A neutral O monovacancy (next to 1 Ta) in Ba₂ScTaO₆ (space group Amm2) (supercell size: 30 atoms, reference: pure elements) was studied in RPBE (remark: doubtful: it includes the strain energy of another functional's geometry), where its defect formation energy equals 5.93 eV. A neutral Mo monovacancy (site 2 of 2) in WMo₃Se₈ (space group P6̄m2) (supercell size: 36 atoms, reference: pure elements) was studied in PET-OMat-S+D3(BJ) (machine-learned potential), where its defect formation energy equals 4.78 eV. Within DFT (LDA), a neutral O vacancy in CsAlO2 (space group Fd-3m) (32-atom cell, from the pure elements) (remark: doubtful: it includes the strain energy of another functional's geometry) is found to have a defect formation energy of 6.76 eV. A neutral Nb vacancy in NbPS (space group Immm) (30-atom cell, from the pure elements) was studied in DFT (r2SCAN) (remark: doubtful: it includes the strain energy of another functional's geometry), where its defect formation energy equals 2.29 eV. A neutral In-on-Al antisite (next to 4 As) in Al3InPAs3 (space group Pm) (32-atom cell, from the pure elements) was studied in DFT (r2SCAN) (remark: doubtful: it includes the strain energy of another functional's geometry), where its defect formation energy equals 0.73 eV. A neutral single vacancy (site 2 of 2) in Ag (silver) (space group C2/m) (supercell size: 27 atoms, reference: pure elements) was studied in SCC-DFTB (tight binding), where its defect formation energy equals 1.21 eV. A neutral Al monovacancy (site 4 of 4) in Al₄P₃Sb (space group Cm) (supercell size: 32 atoms, reference: pure elements) was studied in DFT (LDA) (remark: doubtful: it includes the strain energy of another functional's geometry), where its defect formation energy equals 4.69 eV. Within PET-OMat-S (machine-learned potential), neutral interstitial Al in GaAlO₃ (space group R3̄) (supercell size: 40 atoms, reference: pure elements) is found to have a defect formation energy of 4.05 eV. Within SCAN, neutral interstitial Ge in Ge₅Si (space group Cm) (+1% biaxial (001) strain, 30-atom supercell, Si-rich conditions) is found to have a defect formation energy of 3.82 eV. A neutral N vacancy in ZrTiN2 (space group R-3m) (28-atom cell, from the pure elements) was studied in DFT (PBE), where its defect formation energy equals 2.71 eV. Within DFT (LDA), a neutral Se-on-S antisite in CdZnSSe (space group P3m1) (under -1.5% of biaxial strain in the (0001) plane (on the ordered crystal's own axes), 36-atom cell, from the pure elements) is found to have a defect formation energy of 0.33 eV. A neutral H interstitial in zinc-blende ZnS (Zn-rich environment, 32 atoms per supercell) was studied in DFT (PBE) (remark: doubtful: it includes the strain energy of another functional's geometry), where its defect formation energy equals 2.81 eV.